Computed values

[PBEsol + SOC] L12 CuAu3: temperature coefficient of resistivity at room temperature = 0.34 % per K, 77 K resistivity = 1.3 micro-ohm cm, electrical resistivity ρ at room temperature of a 8 nm wire oriented along the most favourable of the three axes = 22 micro-ohm cm, 300 K current-weighted mean free path of conduction electrons = 23 nm, Drude relaxation time at room temperature = 20 fs, electronic thermal conductivity LσT at room temperature (Wiedemann–Franz) = 120 W/mK
[r2SCAN meta-GGA] Zr5Al3C (space group P63/mcm): temperature coefficient of resistivity at room temperature = 0.35 % per K, 77 K resistivity = 21 micro-ohm cm, electrical resistivity ρ at room temperature of a 8 nm wire oriented along the most favourable of the three axes = 52 micro-ohm cm, 300 K current-weighted mean free path of conduction electrons = 1.9 nm, Drude relaxation time at room temperature = 3.9 fs, electronic thermal conductivity LσT at room temperature (Wiedemann–Franz) = 7.1 W/mK
[PBEsol + SOC] ZrPtAl (space group P-62m): temperature coefficient of resistivity at room temperature = 0.35 % per K, 77 K resistivity = 18 micro-ohm cm, electrical resistivity ρ at room temperature of a 8 nm wire oriented along the most favourable of the three axes = 52 micro-ohm cm, 300 K current-weighted mean free path of conduction electrons = 2.4 nm, Drude relaxation time at room temperature = 6.5 fs, electronic thermal conductivity LσT at room temperature (Wiedemann–Franz) = 7.9 W/mK
[PBEsol + SOC] ZrSnTe (space group P4/nmm): temperature coefficient of resistivity at room temperature = 0.36 % per K, 77 K resistivity = 5.8 micro-ohm cm, electrical resistivity ρ at room temperature of a 8 nm wire oriented along the most favourable of the three axes = 68 micro-ohm cm, 300 K current-weighted mean free path of conduction electrons = 13 nm, Drude relaxation time at room temperature = 31 fs, electronic thermal conductivity LσT at room temperature (Wiedemann–Franz) = 20 W/mK
[r2SCAN meta-GGA] TaFeP (space group Pnma): temperature coefficient of resistivity at room temperature = 0.40 % per K, 77 K resistivity = 4.9 micro-ohm cm, electrical resistivity ρ at room temperature of a 8 nm wire oriented along the most favourable of the three axes = 75 micro-ohm cm, 300 K current-weighted mean free path of conduction electrons = 8.4 nm, Drude relaxation time at room temperature = 29 fs, electronic thermal conductivity LσT at room temperature (Wiedemann–Franz) = 16 W/mK
[r2SCAN meta-GGA] Y3Mg3Pt2Cu (space group P-62m): temperature coefficient of resistivity at room temperature = 0.35 % per K, 77 K resistivity = 6.8 micro-ohm cm, electrical resistivity ρ at room temperature of a 8 nm wire oriented along the most favourable of the three axes = 26 micro-ohm cm, 300 K current-weighted mean free path of conduction electrons = 5.2 nm, Drude relaxation time at room temperature = 9.2 fs, electronic thermal conductivity LσT at room temperature (Wiedemann–Franz) = 20 W/mK
[r2SCAN meta-GGA] SrPtSi3 (space group I4mm): temperature coefficient of resistivity at room temperature = 0.39 % per K, 77 K resistivity = 2.7 micro-ohm cm, electrical resistivity ρ at room temperature of a 8 nm wire oriented along the most favourable of the three axes = 37 micro-ohm cm, 300 K current-weighted mean free path of conduction electrons = 7.7 nm, Drude relaxation time at room temperature = 9.2 fs, electronic thermal conductivity LσT at room temperature (Wiedemann–Franz) = 32 W/mK
[PBEsol + SOC] La5PtSe4 (space group I4/mmm): temperature coefficient of resistivity at room temperature = 0.35 % per K, 77 K resistivity = 9.5 micro-ohm cm, electrical resistivity ρ at room temperature of a 8 nm wire oriented along the most favourable of the three axes = 59 micro-ohm cm, 300 K current-weighted mean free path of conduction electrons = 6.1 nm, Drude relaxation time at room temperature = 11 fs, electronic thermal conductivity LσT at room temperature (Wiedemann–Franz) = 16 W/mK
[PBEsol + SOC] C14 MgIr2: temperature coefficient of resistivity at room temperature = 0.35 % per K, 77 K resistivity = 9.3 micro-ohm cm, electrical resistivity ρ at room temperature of a 8 nm wire oriented along the most favourable of the three axes = 54 micro-ohm cm, 300 K current-weighted mean free path of conduction electrons = 3.2 nm, Drude relaxation time at room temperature = 7.5 fs, electronic thermal conductivity LσT at room temperature (Wiedemann–Franz) = 15 W/mK
[PBEsol + SOC] VIr3 (space group Pm-3m): temperature coefficient of resistivity at room temperature = 0.37 % per K, 77 K resistivity = 1.8 micro-ohm cm, electrical resistivity ρ at room temperature of a 8 nm wire oriented along the most favourable of the three axes = 27 micro-ohm cm, 300 K current-weighted mean free path of conduction electrons = 9.1 nm, Drude relaxation time at room temperature = 13 fs, electronic thermal conductivity LσT at room temperature (Wiedemann–Franz) = 56 W/mK
[r2SCAN meta-GGA] rock-salt YSe (space group Fm-3m): temperature coefficient of resistivity at room temperature = 0.34 % per K, 77 K resistivity = 8.2 micro-ohm cm, electrical resistivity ρ at room temperature of a 8 nm wire oriented along the most favourable of the three axes = 47 micro-ohm cm, 300 K current-weighted mean free path of conduction electrons = 2.9 nm, Drude relaxation time at room temperature = 3.0 fs, electronic thermal conductivity LσT at room temperature (Wiedemann–Franz) = 19 W/mK
[PBEsol + SOC] HfTaN (space group P4/nmm): temperature coefficient of resistivity at room temperature = 0.40 % per K, 77 K resistivity = 3.3 micro-ohm cm, electrical resistivity ρ at room temperature of a 8 nm wire oriented along the most favourable of the three axes = 34 micro-ohm cm, 300 K current-weighted mean free path of conduction electrons = 5.8 nm, Drude relaxation time at room temperature = 8.2 fs, electronic thermal conductivity LσT at room temperature (Wiedemann–Franz) = 31 W/mK